Calculated properties

Ga$_2$AlP$_3$ (010) [Imm2, no. 44], 17.5-Å-thick slab; GGA-PBE; ⟨d$_{NN}$⟩ 2.368 Å; film thickness measured between the outermost atomic centers 15.95 Å; separation of the closest pair of atoms 2.341 Å
ThSb$_2$ (100) [P4/nmm, no. 129], 6.5-Å-thick slab; GGA-PBEsol; specific surface energy 1.19 J/m²
2H-SnS$_2$ [P$\bar{3}$m1, no. 164], sheet, 2-layer slab; HSE; calculated bandgap energy 2.33 eV; vs experiment: SnS2 (P-3m1): band gap 2.27 eV (monolayer)
Hf$_3$SSe$_3$Te$_2$ [Cm, no. 8]; r2SCAN+D3(BJ); volume 26.7 A^3/atom
Sc$_2$Pt$_3$Si$_2$ (010) [Pbam, no. 55], 4.3-Å-thick slab; r²SCAN; specific surface energy 1.88 J/m²
B$_{12}$P$_6$As$_3$Bi$_2$Sb [Pm, no. 6]; GGA-PBEsol; volume 13.7 A^3/atom
WSiGe [Cmmm], (010) surface, 8.0 Å film; GGA-PBE (remark: doubtful: it includes the strain energy of another functional's geometry); specific surface energy 1.65 J/m²
TlSbTe$_2$ (11$\bar{2}$0) [R$\bar{3}$m, no. 166], 11.2-Å-thick slab; r²SCAN; VBM depth below vacuum 4.45 eV
Mg$_3$MnO$_4$ [C2/m, no. 12], neutral $\mathrm{Mg_{Mn}}$, 32-atom supercell; DFT-LDA; total magnetization of the cell 5 μ_B; highest spin moment of any atom 4.715 μ_B
Li$_2$AlGaI$_8$ [I$\bar{4}$2m, no. 121]; PET-OMAD-S (machine-learned potential) (remark: doubtful: it includes the strain energy of another functional's geometry); mixing energy relative to LiGaI$_4$ and LiAlI$_4$ in the P$\bar{4}$m2 structure -3.095 meV/atom
zinc-blende SiGe [F$\bar{4}$3m, no. 216]; r²SCAN; calculated smallest direct gap 1.741 eV
half-Heusler YNiBi (110), 9.0-Å-thick slab; GGA-PBEsol; specific surface energy 1.28 J/m²
Ti$_4$MoW$_3$C$_4$N$_4$ [P3m1, no. 156]; GGA-PBE; volume 10.3 A^3/atom
Sr$_2$Ca$_2$SiGe [Pmn2$_1$, no. 31]; GGA-PBE; calculated bandgap energy 0.39 eV
Rb2CdI3Cl [Immm]; GGA-PBE; volume 43.8 A^3/atom
triclinic CaGe$_2$O$_5$, neutral $\mathrm{V_{O}}$ (site 2 of 5), 32-atom supercell, elemental reference states; DFT-LDA (remark: doubtful: it includes the strain energy of another functional's geometry); ΔE$_f$ 4.07 eV
SbNi$_2$AlO$_6$ [R3, no. 146], $\mathrm{Zn_{Al}}$, 1/4 substitution; GGA-PBE (remark: doubtful); total magnetization of the cell 1 μ_B
MoGeSi [I4mm, no. 107]; MACE-MPA-0 (machine-learned potential); shear modulus (VRH average) 143.7 GPa; Hill-averaged Young's modulus 344.2 GPa; elastic modulus C$_{11}$ 381.8 GPa; elastic modulus C$_{12}$ 116.4 GPa; elastic modulus C$_{13}$ 84.61 GPa; elastic modulus C$_{33}$ 372.1 GPa
HfTi [Cm, no. 8]; GGA-PBEsol; lattice parameter along the a axis 10.93 Å; lattice parameter b 3.058 Å; c-axis lattice parameter 7.116 Å; crystal density 9.772 g/cm3; ⟨d$_{NN}$⟩ 2.931 Å; β (conventional cell) 104.0 degrees
Mo$_4$SSe$_7$ [P3m1, no. 156], neutral $\mathrm{Se_{Mo}}$ (site 4 of 4), 36-atom supercell; rev-vdW-DF2 (remark: doubtful); total magnetization of the cell 0.364 μ_B; highest spin moment of any atom 0.124 μ_B
Cu$_2$CdSn [P$\bar{6}$m2, no. 187]; PET-MAD-S 1.6 (machine-learned potential); volume 18.4 A^3/atom
BN [P$\bar{6}$m2, no. 187]; rVV10 (remark: doubtful); c-axis lattice parameter 6.578 Å; vs experiment: a = 2.504, c = 6.674 Å (α-BN, graphite type)
Be$_4$Te$_3$Se [P$\bar{4}$3m, no. 215]; GLLB-SC; m$_e$* 0.39 mₑ
BaAg2SnS4 [I222], (010) surface, 3.6 Å film; DFT-LDA; VBM depth below vacuum 6.03 eV
TaVN$_2$ (100) [Imm2, no. 44], 8.5-Å-thick slab; r2SCAN+rVV10; density of states N(E) averaged over approximately E$_F$ ± 0.2 eV 0.618 states/eV per atom
HgZnSeS [R3m, no. 160]; SevenNet-l3i5 (machine-learned potential); shear modulus (VRH average) 15.91 GPa; Hill-averaged Young's modulus 43.05 GPa; elastic modulus C$_{11}$ 68.55 GPa; elastic modulus C$_{12}$ 35.35 GPa; elastic modulus C$_{13}$ 34.70 GPa; elastic modulus C$_{33}$ 96.39 GPa
cubic double perovskite Sr$_2$NiWO$_6$; SCAN; formation energy from the elements -2.68 eV per atom
Cd2GeSiO6 [R3], Bi substituting for Si, 1 in 4; r2SCAN+D3(BJ); total magnetization of the cell 0.926 μ_B; highest spin moment of any atom 0.137 μ_B
CaZn$_2$P$_2$ [P$\bar{1}$, no. 2], neutral $\mathrm{V_{Ca}}$, +1.5% biaxial (10$\bar{1}$0) strain, 30-atom supercell, elemental reference states; GGA-PBEsol; ΔE$_f$ 4.31 eV
FeB-type HfSi (001), 10.5-Å-thick slab; GGA-PBE; calculated bandgap energy 0.00 eV
MgBi$_2$O$_6$ (100) [P4$_2$/mnm, no. 136], 7.3-Å-thick slab; LAK; VBM depth below vacuum 8.24 eV
La$_2$SSe$_2$ [P$\bar{6}$m2, no. 187]; GGA-PBE; hole conductivity effective mass (directional harmonic mean) 0.443 mₑ; shear modulus (VRH average) 10.48 GPa; Hill-averaged Young's modulus 29.28 GPa; elastic modulus C$_{11}$ 72.46 GPa; elastic modulus C$_{12}$ 62.38 GPa